| Compound | Space group | Functional | net magnetization [μ_B/atom] |
|---|---|---|---|
| AgIn | #166 | r²SCAN | 0.00 |